According to PET-OMat-S (machine-learned potential), ZrIr7 (space group Fm-3m) (-2% uniaxial strain along [110]) has an energy relative to the unstrained cell of 9.303 meV/atom and a uniaxial stress, positive in tension of -10.26 GPa.
According to r2SCAN meta-GGA, B2 PtAl (space group Pm-3m) (remark: without LO-TO splitting) has a highest zone-center phonon frequency of 225 cm⁻¹.
At the SCAN level, HfWB2 (space group Amm2) (remark: doubtful: it includes the strain energy of another functional's geometry) shows a formation energy of -0.65 eV per atom.
At the DFT (PBEsol) level, Mg3Cu2O5 (space group Immm) shows a calculated band gap of 0.00 eV.
According to PET-MAD-S 1.6 (machine-learned potential), K2I3BrF2 (space group I4mm) has a formation energy of -1.55 eV per atom.
According to r2SCAN meta-GGA, Y2Pd5PtSi (space group Cm) has a formation energy of -0.99 eV per atom.
According to r2SCAN meta-GGA, Pt3Si (space group Pm-3m) has a bulk modulus of 253 GPa.
At the vdW-DF2 level, TaMoSSe3 (space group P-3m1) (at 8 GPa) shows a volume of 20.5 Å³ per atom.